DFT results

Within HSE06+D3(BJ), V_S + H near the interface of amorphous HfO2 on single-layer WS2 (z = 1.5 Å into the WS2 monolayer, with z = 0 at interface 1) (remark: one site in one model; the passivant doesn't stay bonded at the defect; its depth differs with its charge) is found to have a spin-only total magnetic moment of the supercell, charge state 0 of 1 μ_B, a nearest-neighbor distance of the H atom, to O, charge state 0 of 0.968 angstrom, an IAO charge of the H atom, charge state 0 of 0.35 e and a largest Hirshfeld atomic magnetic moment, on W, in charge state 0 of 0.46 μ_B.
A substitutional rhodium impurity at the gallium site in beta-gallia (Ga site, CN = 6 (O), d_avg = 2.00 Å, M = 2 μB (q = +2), 1 μB (q = +1)) was studied in DFT (r2SCAN) (remark: one charge would lose its carrier to a band; the host also self-traps holes; such barriers missed their lab check, and real ones can be far lower), where its classical hole capture barrier at charge +1 from the configuration coordinate diagram equals 0.18 eV and its activation barrier for capture of a hole at charge +1, Marcus model equals 0.18 eV.
Si-site Ta impurity at the basal 90° Shockley partial dislocation with C core in SiC (silicon carbide) (P63mc, No. 186) (4H polytype, Burgers vector 1/3⟨1-100⟩, line along ⟨11-20⟩, glide plane (0001), core structure: glide set, with the single-period reconstruction, one defect per 12.3 Å of line) was studied in DFT (r2SCAN) (remark: not checked against measurements), where its charge transition level ε(+1/0) at the dislocation core, relative to the bulk VBM equals 0.97 eV, its charge transition level ε(0/-1) at the dislocation core, relative to the bulk VBM equals 1.37 eV and its bulk defect level (+1/0) above E_v equals 2.18 eV.
Within r2SCAN on HSE06 geometries, a defect pair of a substitutional beryllium impurity and a substitutional aluminum impurity in diamond (carbon) (charge +1, spin 1, about C3v symmetry, nucleus: C with 3 C at 1.51 to 1.58 Å, 1 Be at 1.66 Å and 1 Al at 2.14 Å, 3.02 Å from the atom with the most spin, mean of 3 alike) (remark: in a test radical the isotropic part was over 25% off the all-electron value) is found to have an isotropic HFCC for ¹³C of 4.87 MHz and an axial component b of the carbon-13 hyperfine tensor (A∥ = a + 2b) of 2.50 MHz.
Within r2SCAN+rVV10, wurtzite AlN alloyed with Ca and Hf at 8.33% and 8.33% of the cation sites, respectively ((0001) film, -3% biaxial strain, Al40Ca4Hf4N48 SQS cell, homogeneous polarization switching via the h-BN-like structure) is found to have an average anion displacement relative to the cations of 1.281 angstrom and an effective charge per anion over the polarization reversal path of -2.91 e.
Within PBE0-D3(BJ)//ωB97X-D3(BJ), gaseous PtCl2(PMe3) (name: dichloro(trimethylphosphine)platinum) (remark: not checked against measurements) is found to have an ionization energy without geometry relaxation of 8.15 eV, a first adiabatic ionization energy of 7.92 eV, an electron affinity (vertical) of 1.07 eV, an adiabatic electron affinity of 1.57 eV and a VDE of the anion of 2.75 eV.
The etch step (*Si)2(*SiH)Si• + CHF3(g) → (*Si)2(*SiH)SiF + CHF2(g) (the dangling bond taking F from CHF3) on Si(100)-(2×1), with one H on each dimer atom (1.18 nm² cell) was studied in HSE06-D3(BJ)//r2SCAN+rVV10 (remark: its k-points omit Γ, so the gap may be too wide), where its computed energy gap E_g of the thin slab with its surface states prior to the reaction equals 1.47 eV, its E_HOMO (slab, before reaction, vs. vacuum) equals -5.29 eV, its E_LUMO − E_vac of the slab before reaction equals -3.82 eV, its computed E_g of the thin slab at the TS, surface states included equals 0.87 eV, its computed post-step slab gap (thin slab, incl. surface states, free of gaseous products) equals 2.09 eV and its position of the slab's highest occupied electronic level after the step and loss of any gaseous product (vacuum level set to zero) equals -5.70 eV.
Within DD-PBE0, interstitial H in amorphous In-Ta oxide (In:Ta = 5:1) (remark: a learned potential made the glass; not checked against measurements) is found to have a standard deviation among sites of the lowest single-hop oxygen-to-oxygen proton hopping barrier, charge state +1 of 0.25 eV.
a substrate-free HfO2 film 6 cation layers thick, cut parallel to the (101) plane of the tetragonal P42/nmc crystal (indexed on a 3.6 × 3.6 × 5.2 Å cell, with 2 H2O taken up on each face, doped with 2 N for O and 1 O vacancy per 45 Å² cell, dopants in the second cation layer at the face with the lower vacuum level before doping) was studied in one-shot HSE06 on r2SCAN+rVV10 orbitals and geometries (remark: the same calculation in r2SCAN+rVV10 missed its lab check; includes the doped film's leaving its phase), where its energy of segregation from the center of the slab (negative if exothermic) equals 0.051 eV per N.
A C atom (bonded to H and 2 C) of intact adsorbed acetylacetone (enol) on Al2O3 (amorphous, bare surface) (at a coverage of 0.90/nm²) was studied in PBEsol ΔSCF on r2SCAN+rVV10 geometries (remark: not checked against measurements; one small patch, and a learned potential made the glass; at best metastable, as a reacted form is lower), where its C 1s BE shift (ref. C bound to H and 2 C in Hacac vapor) equals -0.43 eV.
Within r2SCAN ΔSCF on HSE06 geometries, an O atom (bonded to 1 H at 0.97 Å and 3 Al at 1.91 to 1.99 Å; bonded to the added H; 4.6 Å into the amorphous Al2O3 from the interface) at interstitial H (charge +1; 3.6 Å into the amorphous Al2O3 from the interface) in a stack of amorphous Al2O3 on amorphous In3GaZn2O8 (remark: atoms' shifts narrowly missed their lab check; one small model of the interface; includes a wider rearrangement of the stack) is found to have a change in the same atom's O 1s binding energy on introducing the defect of 3.33 eV.
A defect pair of a hydrogen interstitial defect and a substitutional carbon impurity at the nitrogen site in wurtzite aluminum nitride (P63mc, No. 186) (q = +4, point group C1) was studied in PBEsol at r2SCAN's lattice (remark: the structure may be metastable in r2SCAN), where its d(H–C) at the defect equals 1.093 angstrom.
The band of the rock of CH2 bonded to C and three Ru (one mode per cell) at the reacting site after the step ZnEt2 → ZnEt* + Et* on bare Ru(0001) (1.0 nm² cell) was studied in rev-vdW-DF2 (remark: such values missed their lab check in r2SCAN+rVV10; the product may have lower forms), where its ω_harm equals 595 1/cm.
The band of the Si-O stretch of O bonded to Hf and Si (mixed with the Hf-O stretch of O bonded to Hf and Si; motion of the slab's own bonds; one mode per cell) at the reacting site after the step O-Hf(C5H5)(OH)2* + H2O → O-Hf(OH)3* + CpH (earlier: HfCp(NMe2)3 binds at O-H and loses NMe2 as HNMe2, then H2O replaces the grafted group's NMe2 with OH, releasing HNMe2 (twice)) on α-cristobalite SiO2(101) surface with 4.9 single silanol groups per nm² (simulation cell of 1.6 nm²) was studied in DFT (PBEsol) (remark: not checked against measurements; the product may have lower forms; rough, from few k-points), where its in-plane infrared intensity I_x + I_y per cell equals 430 km/mol.
Within DFT (r2SCAN), an In atom (bonded to 6 O; to 5 O without the defect; 3.78 Å from the defect) at an O vacancy (charge 0; the missing O was bonded to 3 In; nearest metals In at 1.5 Å, In at 1.9 Å, In at 2.7 Å, In at 2.8 Å and Zn at 2.9 Å) in amorphous indium zinc oxide with an atomic In:Zn ratio of 5:1 (remark: not checked against measurements; a learned potential made the glass; with the core hole its sign may differ) is found to have an In 1s XPS binding energy shift (initial-state approximation) referenced to the mean of all In sites in the defect-free film of 0.51 eV and an In 1s binding energy shift without final-state effects, relative to the same atom in the absence of the defect of 0.14 eV.
An In atom (bonded to 5 O; to 6 O without the defect; 2.58 Å from the defect) at an O vacancy holding one H (charge -1; as H on metal; the missing O was bonded to 4 In; nearest metals In at 2.2 Å, In at 2.3 Å, In at 2.5 Å, In at 2.6 Å and Ga at 3.5 Å) in amorphous multicomponent oxide with In, Ga and Zn cations in a mole ratio of 3:1:1 was studied in DFT (r2SCAN) (remark: such values missed their lab check, which had only other elements; a learned potential made the glass; it may ionize in a larger cell; metals trap two of the electrons, and in HSE06 such forms are almost never as stable as charge +1), where its ¹¹⁵In nuclear quadrupole coupling constant (C_Q) equals -181 MHz and its η_Q equals 0.79.